First-principles data

When the reaction CH2NH* → CH2N* + H* on Mo/N-terminated β-Mo2N(001) is calculated with rev-vdW-DF2 (remark: this method missed its lab check), the activation barrier from the adsorbed reactant is 1.23 eV and the energy of the transition state relative to the gas-phase reactant is -1.30 eV.

We ran r2SCAN on the 12 O atoms (those within 4 Å of the defect) at an O vacancy holding one H (charge -1; as H on metal; the missing O was bonded to 1 Ga and 2 Zn; nearest metals Ga at 1.8 Å, Zn at 2.0 Å, Zn at 2.7 Å, Ga at 3.0 Å and Ga at 3.3 Å) in amorphous InGaZnO4 (cooled at 3 K/ps) (remark: not checked against measurements; a learned potential made the glass; metals trap two of the electrons, and in HSE06 such forms are almost never as stable as charge +1; includes a lasting rearrangement of the glass; without the cell's charged background, about 0.2 eV higher per unit of positive charge) and found that its mean initial-state O 1s binding-energy shift (relative to the same atoms without the defect) is -0.16 eV.

We ran PBEsol on rutile TiO2 with 4 interstitial H and 1 Ti vacancy in 16 formula units (lowest arrangement found, stress-free, space group Cm, the ideal rutile cell's axes a ≤ b) (remark: not checked against measurements) and found that its lattice constant a is 4.618 Å, its lattice constant b is 4.618 Å, its lattice constant c is 2.935 Å, its volume per formula unit is 31.29 Å³ and its largest deviation of a cell angle from 90° is 0.6 degrees.

We ran ωB97M-V/SMD//B3LYP-D4 on the first transition state in the aqueous cleavage of the Si-O bond of SiF-O at a corner of the cage Si4O6, whose other corners bear H (a cluster model of SiO2) by F⁻ (3 further explicit waters, etchant at 1 mol/L, associative path; at this point: Si-F forms) and found that its Si-O Wiberg bond order (bond to the leaving group) is 0.71, its intrinsic atomic orbital charge on the central Si is 1.99 e, its intrinsic atomic orbital charge on the leaving O is -1.00 e and its Si-F Wiberg bond order (forming bond) is 0.06.

We ran a collision-limit estimate on r2SCAN-D4//PBE0-D3(BJ) on the gas-phase reaction ZnCl(SH) → ZnCl + SH (remark: not checked against measurements) and found that its log10 of an upper bound on the high-pressure rate constant in s⁻¹ (200 °C) is -20.7, its log10 of an upper bound on the high-pressure rate constant in s⁻¹ (300 °C) is -14.1 and its log10 of an upper bound on the high-pressure rate constant in s⁻¹ (400 °C) is -9.5.

We ran BEEF-vdW on rescaled rev-vdW-DF2 geometries on Cl-doped stepped Rh(211) (one dopant atom on the Rh site 4.5 Å below the surface) (remark: the same calculation in rev-vdW-DF2 missed its lab check on pure metals) and found that its substitution energy (Cl taken from gaseous HCl minus ½ H2, Rh returned to solid Rh) is 3.53 eV.

When Al-doped rutile TiO<sub>2</sub> with 2 Al replacing Ti and 1 O vacancy per 8 formula units (most energetically favorable configuration examined, (001) film with +2% biaxial misfit strain, symmetry Cm, ideal rutile parent-cell axes a ≤ b, constant-strain monodomain response at 0 K) is calculated with r2SCAN+rVV10 with PBEsol's Born charges and ε∞ (remark: this method missed its lab check; undoped rutile TiO2 comes out much too soft), the permittivity between fields of ±1 MV/cm (normal to the film) is 72.1, the polarization induced by 1 MV/cm (normal to the film, in the stiffer sense) is 5.99 μC/cm² and the energy density stored at 1 MV/cm (normal to the film, in the stiffer sense) is 2.87 J/cm³.

When the gas-phase reaction Ga(OMe) → Ga + OMe is calculated with a collision-limit estimate on CCSD(T)//PBE0-D3(BJ) (remark: not checked against measurements), the log10 of an upper bound on the high-pressure rate constant in s⁻¹ (200 °C) is -28.3, the log10 of an upper bound on the high-pressure rate constant in s⁻¹ (300 °C) is -20.6 and the log10 of an upper bound on the high-pressure rate constant in s⁻¹ (400 °C) is -15.1.

When tricarbonyl(trimethylenemethane)ruthenium adsorbed on a full inhibitor layer of butylphosphonic acid (bound by BuPO3H2 + OH* → PC4H10O3* + H2O; 3.3 per nm²) on amorphous HfO2 with 6.7 OH per nm² (1.19 nm² cell) is calculated with transition-state theory on rev-vdW-DF2//r2SCAN+rVV10 (remark: not checked against measurements; one patch of a glass that a learned potential made; with estimated vibrations), the log10 of the rate constant of molecular desorption in s⁻¹ (150 °C) is 12.6.

When Zr at the Ga position (Zr<sub>Ga</sub>) in CuAu-I Ga<sub>0.5</sub>Al<sub>0.5</sub>As (ordered phase of the alloy) is calculated with DD-RSH-CAM (remark: less sure for a partly filled d or f shell; this method missed its lab check), the transition level above valence band (+1/0) is 1.27 eV and the transition level below conduction band (+1/0) is 0.76 eV.

When oxygen vacancy near the a-HfO<sub>2</sub>/a-InGa<sub>3</sub>Zn<sub>2</sub>O<sub>8</sub> interface (d<sub>int</sub> = 1.4 Å (in a-InGa<sub>3</sub>Zn<sub>2</sub>O<sub>8</sub>, from interface #1)) is calculated with TASK (remark: one site in one model; one charge is only metastable; the glass itself may hold the carrier; includes a wider rearrangement of the stack; a lower structure may be missing; the same calculation in HSE06 missed its lab check), the transition level above valence band of amorphous InGa3Zn2O8 (+2/0) is 2.77 eV.

When the SiClCH3* → SiCH3* + Cl* reaction on CoSi(100) is calculated with non-spin-polarized r2SCAN+rVV10//rev-vdW-DF2 (remark: the same calculation in rev-vdW-DF2 missed its lab check; these minima needn't be the lowest), the forward barrier from the local minimum just before the transition state is 0.040 eV and the reverse barrier from the local minimum just after the transition state is 0.077 eV.

We ran optB88-vdW//rev-vdW-DF2 on an adlayer of CN on Si-terminated tetragonal MoSi2(112) (1.24 nm² cell) (remark: not checked against measurements; the surface itself rearranges; at best metastable in rev-vdW-DF2; lies above a mixture of thinner and denser layers in rev-vdW-DF2) and found that its mean formation energy per adsorbate (6.5 per nm², against CH4(g), NH3(g) and H2(g)) is 2.56 eV.

When an Al interstitial (Al<sub>i</sub>) in CuAl (space group C2/m, No. 12) (cell_angle_beta 125) is calculated with RPBE (remark: the same calculation in r2SCAN missed its lab check on diffusion in compounds; its lowest form is Al on Cu's site plus Cu interstitial), the migration barrier (along b) is 0.72 eV, the activation energy of diffusion, formation plus migration (along b, stoichiometric crystal at 300 °C) is 1.54 eV, the migration barrier counted from the lowest metastable state on its path (along b) is 0.20 eV, the migration barrier (along c) is 1.01 eV, the activation energy of diffusion, formation plus migration (along c, stoichiometric crystal at 300 °C) is 1.83 eV and the migration barrier counted from the lowest metastable state on its path (along c) is 0.49 eV.

When gaseous PbH4 (name: lead tetrahydride) is calculated with B2GP-PLYP-D3(BJ)//ωB97X-D3(BJ) (remark: not checked against measurements; the ion is at best metastable), the adiabatic electron affinity is -0.10 eV and the anion vertical detachment energy is 1.36 eV.

When a Ga atom (bonded to 4 O; 3.90 Å from the defect) at interstitial H (charge +1; as a hydroxyl; nearest metals In at 2.5 Å, In at 2.6 Å, Zn at 2.8 Å, In at 3.1 Å and Ga at 3.3 Å) in amorphous phase of In-Ga-Zn-O with 10:1:1 cation stoichiometry is calculated with r2SCAN (remark: not checked against measurements; a learned potential made the glass; without the cell's charged background, about 0.2 eV higher per unit of positive charge; with the core hole its sign may differ), the initial-state Ga 1s binding-energy shift (relative to its element's mean in the defect-free film) is 0.45 eV and the initial-state Ga 1s binding-energy shift (relative to the same atom without the defect) is 0.01 eV.

When the etch step (*Ge)GeBr3 → *GeBr + GeBr2(g) (GeBr2 leaving; once the site has reacted with 2 Br2) on Br-terminated Ge(100)-(2×1) (one Br per dimer atom) (1.28 nm² supercell) is calculated with rev-vdW-DF2//r2SCAN+rVV10 (remark: r2SCAN+rVV10 missed its lab check on desorption; includes the strain of a crowded layer; may include the relief of strain in an etched pit; other bonds change too), the reaction energy (to the separated products) is -0.33 eV and the desorption energy of the gaseous product is 0.40 eV.

When a Ga atom (neighbours O at 1.82, 1.83 and 1.85 Å; nearest metal Zn at 3.14 Å; 1.9 Å from the defect) at an O vacancy (charge +1; the missing O was bonded to 2 Ga and 1 Zn; nearest metals Ga at 1.8 Å, Ga at 1.9 Å, Zn at 2.6 Å, Ga at 3.5 Å and Ga at 3.8 Å) in amorphous Ga-Zn oxide (Ga:Zn = 1:1) is calculated with HSE06 on r2SCAN geometries (remark: a learned potential made the glass; this form is never the stable one in HSE06), the net s spin on the atom (in its PAW sphere) is 0.036 electrons, the net p spin on the atom (in its PAW sphere) is 0.062 electrons and the net d spin on the atom (in its PAW sphere) is 0.012 electrons.

We ran ωB97M-V//r2SCAN+rVV10 on the reaction [C2H3O2]* + Zr(NMe2)4 → NMe2* + [C2H3O2]Zr(NMe2)3 (Zr(NMe2)4 = tetrakis(dimethylamido)zirconium) at a full inhibitor layer of acetic acid (bound by AcOH + OH* → C2H3O2* + H2O; 3.4 per nm²), less one molecule per cell, on amorphous SiO2 with 4.1 OH per nm² (1.45 nm² cell) (remark: not checked against measurements; one patch of a glass that a learned potential made; the slab has a lower form) and found that its reaction energy (from the separated reactants to the adsorbed products) is -1.27 eV and its reaction energy (from the separated reactants to the separated products) is -0.74 eV.

We ran HSE06 on r2SCAN+rVV10 geometries on polar orthorhombic (Pca21) Hf<sub>0.5</sub>Zr<sub>0.5</sub>O<sub>2</sub> with Ca on 3.12% of the cation sites and compensating vacancies on 1.56% of the O sites (ε = 0% (biaxial), (111) film, Zr<sub>16</sub>Hf<sub>15</sub>CaO<sub>63</sub> SQS supercell, uniform P reversal, oxygen moving across the cation planes via a Pbcm structure) (remark: not checked against measurements) and found that its switching barrier is 178.7 meV per formula unit.

When a parallel bilayer of MoS2 in AbA BcB stacking (at +1% biaxial strain, sites lettered from the bottom, anions in capitals) is calculated with r2SCAN+rVV10 (remark: not checked against measurements), the electron transfer from the lower layer to the upper is 1.81 ×10¹² cm⁻².

We ran ωB97M-V//ωB97X-D3(BJ) on the gas-phase reaction HfCpCl3 + cyclo[OSiH2OSiH2OSiH2] → Hf(OSiH2OSiH2OSiH2Cl)CpCl2 (second reactant: a molecular model of a siloxane ring of three Si; surface modeled: silica) (remark: not checked against measurements) and found that its activation enthalpy at 298 K (from separated reactants, singlet path) is 47.5 kJ/mol.

When water-induced Si–N bond scission in aqueous Si(NH<sub>2</sub>)<sub>3</sub>-N(CH<sub>3</sub>)SiH<sub>3</sub> (a molecular model of SiCN) (3 additional explicit water molecules, pure water, associative mechanism) is calculated with PBE0-D3(BJ)/SMD//B3LYP-D4 (remark: this method missed its lab check; the change with temperature is unreliable; probably overstates the barrier, as another protonated group would leave first; ωB97M-V's Si-N barriers are far below those from measured etch rates), the log10 of the Eyring rate per bond in s⁻¹ (80 °C, in pure water) is -1.2 and the log10 of the Eyring rate per bond in s⁻¹ (160 °C, in pure water) is 0.7.

When a free pair of neutral arsenic and hafnium atoms (positive sign corresponds to δ+ on Hf, lowest electronic state obtained) is calculated with scalar-relativistic r2SCAN, the dipole moment (1.4 Å apart) is -0.66 D, the dipole moment (1.5 Å apart) is 0.51 D, the dipole moment (1.6 Å apart) is 0.98 D, the dipole moment (1.8 Å apart) is 2.94 D, the dipole moment (2 Å apart) is 4.03 D and the dipole moment (2.2 Å apart) is 4.61 D.